Computed values

A 2D sheet of CrS$_6$V$_2$ [C2/m, no. 12] (2 layers thick) was studied in GAM (remark: doubtful: the cells may differ in a second way, such as a distortion that only some of them made, so their differences needn't come from the stated change), where its density of states within about 0.2 eV of the Fermi level equals 0.381 states/eV per atom, its spin polarisation near the Fermi level equals 85.52 % and its largest spin moment on one atom equals 2.803 μB.

A (100) thin film of AgMgSr (~9 Å thick, indexed on the ordered crystal's axes, outermost Ag replaced by Hg) was studied in LDA (VWN) (remark: doubtful), where its density of states within about 0.2 eV of the Fermi level equals 0.813 states/eV per atom.

The (100) surface of Ti2RuCoSi2 [Pmn21] (7.6 Å film) was studied in r²SCAN, where its density of states within about 0.2 eV of the Fermi level equals 0.760 states/eV per atom.

Within SOGGA, the (001) surface of ZrIr4Sn6 [I-42m] (14.4 Å film) is found to have a density of states within about 0.2 eV of the Fermi level of 0.502 states/eV per atom.

As$_2$GeNi$_5$ [Immm, no. 71] was studied in vdW-DF3-opt2, where its density of states within about 0.2 eV of the Fermi level equals 0.679 states/eV per atom.

Within HISS+SOC, an AlGa$_2$Ni$_2$(11$\bar{2}$0) slab [P$\bar{3}$m1, no. 164] (film 8.0 angstroms in thickness) is found to have a density of states within about 0.2 eV of the Fermi level of 0.312 states/eV per atom.

A (11-20) film of NiSnBi (about 8 Å thick (on the ordered crystal's own axes)) was studied in vdW-DF-cx (remark: doubtful), where its density of states within about 0.2 eV of the Fermi level equals 0.465 states/eV per atom.

Within GGA-PBEsol, a Ga$_2$HfTi$_2$(100) slab [P4/mbm, no. 127] (film 14.4 angstroms in thickness) is found to have a density of states within about 0.2 eV of the Fermi level of 1.142 states/eV per atom.

Within GGA-PBEsol, a CHf$_2$N$_2$V(11$\bar{2}$0) slab [P3m1, no. 156] (film 6.3 angstroms in thickness) is found to have a density of states within about 0.2 eV of the Fermi level of 0.483 states/eV per atom.

Within r²SCAN+SOC, an Ag$_3$Au$_2$(001) slab [C2/m, no. 12] (film 13.6 angstroms in thickness) is found to have a density of states within about 0.2 eV of the Fermi level of 0.259 states/eV per atom.

Within vdW-DF2, an AgBaGaMg$_2$(100) slab [I4mm, no. 107] (film 9.3 angstroms in thickness) is found to have a density of states within about 0.2 eV of the Fermi level of 0.814 states/eV per atom.

Within HSE, the (100) surface of Ni2ZrGe2 [I4/mmm] (7.6 Å film) is found to have a density of states within about 0.2 eV of the Fermi level of 0.578 states/eV per atom.

a Mo$_2$PdV$_3$(101) slab [P4/mmm, no. 123] (film 8.7 angstroms in thickness) was studied in r²SCAN, where its density of states within about 0.2 eV of the Fermi level equals 0.651 states/eV per atom, its spin polarisation near the Fermi level equals 9.76 % and its largest spin moment on one atom equals 2.040 μB.

Within HSE, a CoGe$_2$NiSc(100) slab [I$\bar{4}$m2, no. 119] (film 3.8 angstroms in thickness) is found to have a density of states within about 0.2 eV of the Fermi level of 0.217 states/eV per atom and a spin polarisation near the Fermi level of 66.82 %.

Within r²SCAN, Co$_2$ScTi [Fm$\bar{3}$m, no. 225] is found to have a density of states within about 0.2 eV of the Fermi level of 0.374 states/eV per atom, a mean Fermi velocity of 5.219 10⁵ m/s, a spin polarisation near the Fermi level of 65.24 % and a largest spin moment on one atom of 1.161 μB.

The (010) surface of Ca4PdIn [C2/c] (13.8 Å film) was studied in r²SCAN, where its density of states within about 0.2 eV of the Fermi level equals 0.640 states/eV per atom.

an AgAl$_4$Cu(11$\bar{2}$0) slab [P3m1, no. 156] (film 8.5 angstroms in thickness) was studied in r²SCAN+rVV10 (remark: doubtful), where its density of states within about 0.2 eV of the Fermi level equals 0.306 states/eV per atom.

A 2D sheet of NbSeTe [R3m, no. 160] (2 layers thick) was studied in MS-B86bl, where its density of states within about 0.2 eV of the Fermi level equals 0.968 states/eV per atom.

an Al$_3$Co$_2$(10$\bar{1}$1) slab [R$\bar{3}$m, no. 166] (film 4.7 angstroms in thickness) was studied in r²SCAN+rVV10, where its density of states within about 0.2 eV of the Fermi level equals 0.388 states/eV per atom and its largest spin moment on one atom equals 1.863 μB.

a Ba$_5$Ga(110) slab [P4/mmm, no. 123] (film 5.8 angstroms in thickness) was studied in HSE, where its density of states within about 0.2 eV of the Fermi level equals 1.245 states/eV per atom.

Within DFT-LDA, a (111) thin film of Cl$_6$K$_2$Tc (thickness ≈ 11 Å, Cs substituted for the outermost K) is found to have a density of states within about 0.2 eV of the Fermi level of 1.271 states/eV per atom.

AgHfZn [P4/nmm, no. 129] was studied in GGA-PBEsol, where its density of states within about 0.2 eV of the Fermi level equals 0.503 states/eV per atom.

Within DFT-LDA, a sheet of MoTe2 [P21/m] (1 layer) (remark: doubtful: the average over energy may be far from the value at the Fermi level itself, and can even change the other way) is found to have a density of states within about 0.2 eV of the Fermi level of 0.228 states/eV per atom.

Within r²SCAN+SOC, Au$_5$Cu$_4$Mg [P4/mmm, no. 123] is found to have a density of states within about 0.2 eV of the Fermi level of 0.300 states/eV per atom.